Computed values

r²SCAN predicts that PbMg24Zn7O32 (space group Pm-3m) has a rigidity modulus of 108 GPa and an E-modulus of 265 GPa.

r²SCAN+rVV10 predicts that Ac3SbAsN (space group Pnma) has a rigidity modulus of 27 GPa and an E-modulus of 67 GPa.

r²SCAN+rVV10 gives Sr$_8$ON$_4$ (space group F$\bar{4}$3m, no. 216) a rigidity modulus of 18 GPa and an E-modulus of 49 GPa.

r²SCAN gives Al$_8$C$_3$N$_4$ (space group R$\bar{3}$m, no. 166) a rigidity modulus of 115 GPa and an E-modulus of 285 GPa.